Simulation summary

With DFT-r2SCAN, we obtain for half-Heusler ZrCoSb (space group F-43m) an electron effective mass for density of states calculations of 3.9 m₀, an effective density of states at the conduction band edge at 300 K of 1.9e+20 cm⁻³, an energy separation to the next conduction band of 0.81 eV, a hole effective mass of 1.3 m₀, a hole DOS effective mass of 5.4 m₀ and an effective density of states for holes at T = 300 K of 3.2e+20 cm⁻³. Calculations on AcFeN₃ (space group C2/m) with DFT-r2SCAN yield an electron effective mass for density of states calculations of 5.4 m₀, an effective density of states at the conduction band edge at 300 K of 3.1e+20 cm⁻³, a spacing of the two lowest conduction bands in the spin channel of the CBM of 0.02 eV, a hole effective mass of 1.6 m₀, a hole DOS effective mass of 4.3 m₀ and an effective density of states for holes at T = 300 K of 2.3e+20 cm⁻³. With r2SCAN+rVV10, we obtain for ReCO4N3H6 (space group P-1) an electron effective mass for density of states calculations of 10 m₀, an effective density of states at the conduction band edge at 300 K of 8.5e+20 cm⁻³, an energy separation to the next conduction band of 0.02 eV, a hole effective mass of 5.7 m₀, a hole DOS effective mass of 7.9 m₀ and an effective density of states for holes at T = 300 K of 5.6e+20 cm⁻³. With r2SCAN+rVV10, we obtain for Cs₂Te (space group Pnma) an electron effective mass for density of states calculations of 0.31 m₀, an effective density of states at the conduction band edge at 300 K of 4.3e+18 cm⁻³, an energy separation to the next conduction band of 0.26 eV, a hole effective mass of 1.7 m₀, a hole DOS effective mass of 2.0 m₀ and an effective density of states for holes at T = 300 K of 7.1e+19 cm⁻³. With r2SCAN+rVV10, we obtain for AlGeS (space group R3̄m) an electron effective mass for density of states calculations of 1.9 m₀, an effective density of states at the conduction band edge at 300 K of 6.4e+19 cm⁻³, an energy separation to the next conduction band of 0.16 eV, a hole effective mass of 0.39 m₀, a hole DOS effective mass of 1.6 m₀ and an effective density of states for holes at T = 300 K of 4.9e+19 cm⁻³. With r2SCAN+rVV10, we obtain for C30H18F4 (space group P-1) an electron effective mass for density of states calculations of 3.4 m₀, an effective density of states at the conduction band edge at 300 K of 1.6e+20 cm⁻³, an energy separation to the next conduction band of 0.72 eV, a hole effective mass of 7.9 m₀, a hole DOS effective mass of 6.0 m₀ and an effective density of states for holes at T = 300 K of 3.7e+20 cm⁻³. With DFT-r2SCAN, we obtain for Bi₄V₂O₁₁ (space group Cm) an electron effective mass for density of states calculations of 3.3 m₀, an effective density of states at the conduction band edge at 300 K of 1.5e+20 cm⁻³, an energy separation to the next conduction band of 0.02 eV, a hole effective mass of 2.8 m₀, a hole DOS effective mass of 3.6 m₀ and an effective density of states for holes at T = 300 K of 1.7e+20 cm⁻³. Calculations on BaNi2(AsO4)2 (space group R-3) with r2SCAN+U yield an electron effective mass for density of states calculations of 0.43 m₀, an effective density of states at the conduction band edge at 300 K of 7.1e+18 cm⁻³, a spacing of the two lowest conduction bands in the spin channel of the CBM of 0.46 eV, a hole effective mass of 6.3 m₀, a hole DOS effective mass of 5.5 m₀ and an effective density of states for holes at T = 300 K of 3.2e+20 cm⁻³. Calculations on cubic Cs₂CuSbCl₆ with r2SCAN+rVV10 yield an electron effective mass for density of states calculations of 0.96 m₀, an effective density of states at the conduction band edge at 300 K of 2.3e+19 cm⁻³, an energy separation to the next conduction band of 1.89 eV, a hole effective mass of 0.46 m₀, a hole DOS effective mass of 1.2 m₀ and an effective density of states for holes at T = 300 K of 3.4e+19 cm⁻³. With r2SCAN+U, we obtain for Li4FeTaO6 (space group C2) an electron effective mass for density of states calculations of 20 m₀, an effective density of states at the conduction band edge at 300 K of 2.2e+21 cm⁻³, a spacing of the two lowest conduction bands in the spin channel of the CBM of 0.01 eV, a hole effective mass of 4.6 m₀, a hole DOS effective mass of 6.5 m₀ and an effective density of states for holes at T = 300 K of 4.1e+20 cm⁻³. With r2SCAN+rVV10, we obtain for Cs₃CeSc₂Te₆ (space group C2/m) an electron effective mass for density of states calculations of 1.6 m₀, an effective density of states at the conduction band edge at 300 K of 5.1e+19 cm⁻³, a spacing of the two lowest conduction bands in the spin channel of the CBM of 0.07 eV, a hole DOS effective mass of 18 m₀, an effective density of states for holes at T = 300 K of 2e+21 cm⁻³ and a spacing between the uppermost valence band and the next one of like spin of 0.64 eV. Calculations on Ca₂P₂S₆ (space group P2₁/c) with DFT-r2SCAN yield an electron effective mass for density of states calculations of 2.4 m₀, an effective density of states at the conduction band edge at 300 K of 9.1e+19 cm⁻³, an energy separation to the next conduction band of 0.00 eV, a hole effective mass of 2.4 m₀, a hole DOS effective mass of 6.1 m₀ and an effective density of states for holes at T = 300 K of 3.7e+20 cm⁻³. Calculations on Rb₂TcCl₆ (space group I4/mmm) with r2SCAN+rVV10 yield an electron effective mass for density of states calculations of 3.3 m₀, an effective density of states at the conduction band edge at 300 K of 1.5e+20 cm⁻³, a spacing of the two lowest conduction bands in the spin channel of the CBM of 0.11 eV, a hole effective mass of 2.5 m₀, a hole DOS effective mass of 3.6 m₀ and an effective density of states for holes at T = 300 K of 1.7e+20 cm⁻³. Calculations on ordered K₀.₇₅Na₀.₂₅Te (space group Immm) with r2SCAN+rVV10 yield an electron effective mass for density of states calculations of 1.6 m₀, an effective density of states at the conduction band edge at 300 K of 5.2e+19 cm⁻³, an energy separation to the next conduction band of 0.13 eV, a hole effective mass of 1.1 m₀, a hole DOS effective mass of 1.2 m₀ and an effective density of states for holes at T = 300 K of 3.2e+19 cm⁻³. Calculations on Tl₆MnTaS₈ (space group P4̄3m) with r2SCAN+rVV10 yield an electron effective mass for density of states calculations of 1.0 m₀, an effective density of states at the conduction band edge at 300 K of 2.6e+19 cm⁻³, a spacing of the two lowest conduction bands in the spin channel of the CBM of 0.00 eV, an energy separation to the opposite-spin conduction band minimum of 0.74 eV, a hole effective mass of 0.25 m₀ and a hole DOS effective mass of 0.51 m₀. With r2SCAN+rVV10, we obtain for SnGe₆Se₈ (space group R3̄) an electron effective mass for density of states calculations of 1.4 m₀, an effective density of states at the conduction band edge at 300 K of 4.2e+19 cm⁻³, an energy separation to the next conduction band of 1.24 eV, a hole effective mass of 1.5 m₀, a hole DOS effective mass of 5.0 m₀ and an effective density of states for holes at T = 300 K of 2.8e+20 cm⁻³.